With r2SCAN+rVV10, we obtain for P21/c-phase HfO2 with 6.25% of the cation sites taken by Sc and 3.12% of the anion sites taken by F (stress-free, one quasi-random Hf30Sc2O62F2 cell) (remark: not checked against measurements) an energy relative to the polar Pca21 phase of -43.0 meV per formula unit. With HSE06 on r2SCAN+rVV10 geometries, we obtain for tetragonal Hf0.75Zr0.25O2 (P42/nmc) (stress-free, one quasi-random Hf24Zr8O64 cell) (remark: the same calculation in r2SCAN+rVV10 missed its lab check) an energy relative to the polar Pca21 phase of 65.6 meV per formula unit. With HSE06 on r2SCAN+rVV10 geometries, we obtain for tetragonal (P42/nmc) Hf0.5Zr0.5O2 with C on 3.12% of the cation sites (stress-free, one quasi-random Zr16Hf15CO64 cell) (remark: the same calculation in r2SCAN+rVV10 missed its lab check; the tetragonal cell is distorted, and is tetragonal only on average) an energy relative to the polar Pca21 phase of 37.1 meV per formula unit. With HSE06 on r2SCAN+rVV10 geometries, we obtain for the tetragonal polymorph of ZrO2 (P42/nmc) with cerium replacing 3.12% of the host cations (stress-free, one quasi-random Zr31CeO64 cell) (remark: the same calculation in r2SCAN+rVV10 missed its lab check) an energy relative to the polar Pca21 phase of 26.7 meV per formula unit. With DFT (r2SCAN), we obtain for antipolar orthorhombic Pbca Hf0.5Zr0.5O2 with 1.56% uncompensated O vacancies on the O sites (stress-free, one quasi-random Hf16Zr16O63 cell) (remark: not checked against measurements) an energy relative to the polar Pca21 phase of -14.6 meV per formula unit. Calculations on tetragonal (P42/nmc) ZrO2 with Y on 6.25% of the cation sites and compensating vacancies on 1.56% of the O sites, with the dopants filling adjacent cation planes in turn, normal to the polar phase's b axis (stress-free, Zr30Y2O63 cell) with r2SCAN+rVV10 (remark: this method missed its lab check) yield an energy relative to the polar Pca21 phase of 3.7 meV per formula unit. With DFT (LDA), we obtain for antipolar orthorhombic (Pbca) HfO2 with Si on 3.12% of the cation sites and uncompensated vacancies on 1.56% of the O sites (stress-free, one quasi-random Hf31SiO63 cell) (remark: not checked against measurements) an energy relative to the polar Pca21 phase of -8.5 meV per formula unit. With DFT (r2SCAN), we obtain for O-deficient, Er-doped monoclinic Hf0.5Zr0.5O2 (P21/c), 12.5% of cation sites holding Er and 3.12% of O sites empty for charge neutrality (stress-free, one quasi-random Hf14Zr14Er4O62 cell) (remark: not checked against measurements) an energy relative to the polar Pca21 phase of -30.3 meV per formula unit.